First-principles data

| formula | space group | system | method | remark | defect formation enthalpy ΔHf [eV] |
|---|---|---|---|---|---|
| MgZrGa6 intermetallic | P4/mmm, no. 123 | neutral zirconium vacancy, 32-atom supercell, elemental reference states | DFT-r2SCAN | - | 2.4 |
| Ca2RuNiGe2 (calcium ruthenium nickel germanide) | P-4m2, no. 115 | neutral germanium on the ruthenium site, 24-atom supercell, elemental reference states | PET-MAD-S 1.6 (machine-learned potential) | - | 0.8 |
| In3Ga3P4Sb2 | P1, no. 1 | neutral antimony on the gallium site (next to 1 In, 1 P and 2 Sb), 36-atom supercell, elemental reference states | DFT (LDA) | doubtful: it includes the strain energy of another functional's geometry | 1.1 |
| VMo2 | I4/mmm | neutral H interstitial, 27-atom cell, Mo-rich | DFT-HSE06 | doubtful: it includes the strain energy of another functional's geometry | -0.1 |
| FeB2O4 | C2/c, no. 15 | neutral oxygen vacancy (3-fold site), 28-atom supercell, elemental reference states | DFT-r2SCAN | not the ground state | 6.7 |
| TiRhAl5 intermetallic | P4/mmm, no. 123 | neutral aluminum vacancy (12-fold site), 28-atom supercell, elemental reference states | DFT-HSE06 | doubtful: it includes the strain energy of another functional's geometry | 1.7 |
| Sr6Mg2N (strontium magnesium nitride) | Fm-3m, no. 225 | neutral strontium on the magnesium site, 36-atom supercell, elemental reference states | DFT-r2SCAN | - | 0.8 |
| YIrPtSi2 (yttrium iridium platinum silicide) | P4/nmm, no. 129 | neutral platinum on the iridium site, 40-atom supercell, elemental reference states | r2SCAN+SOC | doubtful: it includes the strain energy of another functional's geometry | 0.2 |
| MgSe2 | Pnnm | neutral Mg interstitial, 24-atom cell, Se-rich | DFT-HSE06 | doubtful: it includes the strain energy of another functional's geometry | 2.4 |
| ordered HfSe1.5Te0.5 | P3m1, no. 156 | neutral selenium vacancy (site 4 of 6), 36-atom supercell, elemental reference states | rVV10 | - | 3.7 |
| HfPd14Al | P4/mmm | neutral C interstitial, 32-atom cell, from the pure elements | DFT-HSE06 | doubtful: it includes the strain energy of another functional's geometry | 0.4 |
| NiZn2O4 (nickel zinc oxide) | Imma, no. 74 | neutral oxygen vacancy (next to 2 Ni and 2 Zn), 28-atom supercell, elemental reference states | DFT (LDA) | doubtful: it includes the strain energy of another functional's geometry | 2.3 |
| BiInTe3 | P-1 | neutral Bi vacancy, 30-atom cell, from the pure elements | vdW-DF3-opt1 | doubtful: it includes the strain energy of another functional's geometry | 1.1 |
| Ca6InO8 (calcium indium oxide) | Fm-3m, no. 225 | neutral krypton at an interstitial site, 30-atom supercell, elemental reference states | PET-MAD-S 1.6 (machine-learned potential) | - | 1.8 |
| RhPtNiAl3 intermetallic | P4mm, no. 99 | neutral nitrogen at an interstitial site, 24-atom supercell, elemental reference states | DFT (LDA) | doubtful: it includes the strain energy of another functional's geometry | 0.2 |
| ordered Mg0.25Cd0.5Zn0.25Se | P-42m, no. 111 | neutral selenium vacancy, 32-atom supercell, elemental reference states | DFT-r2SCAN | - | 3.2 |
| Y6AlTe2 (yttrium aluminum telluride) | P-62m, no. 189 | neutral interstitial yttrium, 27-atom supercell, elemental reference states | DFT-r2SCAN | - | 2.4 |
| Sc2Mn3Al intermetallic | R-3m, no. 166 | neutral manganese vacancy, 24-atom supercell, elemental reference states | DFT-r2SCAN | - | 1.9 |
| ordered Ge0.5Si0.5O2 | P2_1/c, no. 14 | neutral germanium vacancy, 36-atom supercell, elemental reference states | WC | doubtful: it includes the strain energy of another functional's geometry | 11.4 |
| Hf5MoSi4 | P4/m | neutral Hf interstitial, 30-atom cell, from the pure elements | r2SCAN+SOC | doubtful: it includes the strain energy of another functional's geometry | 4.4 |
| Nb6FeAs2 (niobium iron arsenide) | P31m, no. 157 | neutral niobium vacancy (12-fold site), 27-atom supercell, elemental reference states | DFT-HSE06 | doubtful: it includes the strain energy of another functional's geometry | 2.5 |
| HfTiGe (hafnium titanium germanide) | P4/nmm, no. 129 | neutral germanium on the titanium site, 24-atom supercell, elemental reference states | SCAN+rVV10 | doubtful: it includes the strain energy of another functional's geometry | 0.2 |
| Ca3Ag2Al9 intermetallic | C2/m, no. 12 | neutral nitrogen at an interstitial site, 28-atom supercell, elemental reference states | DFT-PBEsol | - | -0.9 |
| MnGaAl intermetallic | P4_2/mmc, no. 131 | neutral hydrogen at an interstitial site, 24-atom supercell, elemental reference states | DFT-PBEsol | - | 0.1 |
| Rb2CuBr3 (rubidium copper bromide) | Pnma, no. 62 | neutral interstitial copper, 48-atom supercell, elemental reference states | DFT-HSE06 | doubtful: it includes the strain energy of another functional's geometry | 2.9 |
| Ag2AlTe3 (silver aluminum telluride) | Cc, no. 9 | neutral silver on the aluminum site, 36-atom supercell, elemental reference states | PET-OMAD-S (machine-learned potential) | - | 1.8 |
| ScPt12Sn3 intermetallic | P4/mmm, no. 123 | neutral hydrogen at an interstitial site, 32-atom supercell, elemental reference states | DFT-HSE06 | doubtful: it includes the strain energy of another functional's geometry | 0.3 |
| Pb4Sn3S7 (lead tin sulfide) | Imm2, no. 44 | neutral lead vacancy (site 3 of 4), 28-atom supercell, elemental reference states | AM05 | doubtful: it includes the strain energy of another functional's geometry | 1.5 |
| Ca3Ag3As2Sb | P31m, no. 157 | neutral silver on the calcium site, 27-atom supercell, elemental reference states | DFT-r2SCAN | - | 3.1 |
| Rb2GeAs2 | Ibam, no. 72 | neutral arsenic vacancy, 30-atom supercell, elemental reference states | DFT-HSE06 | doubtful: it includes the strain energy of another functional's geometry | 1.8 |
| InGa7P7As | Cm | neutral Ga-on-P antisite (site 1 of 4), 32-atom cell, from the pure elements | r2SCAN+D4 | - | 2.9 |
| Pd2AuAgSn4 | P2/m | neutral Au-on-Ag antisite, 32-atom cell, from the pure elements | PET-MAD-S 1.6 (machine-learned potential) | - | -0.4 |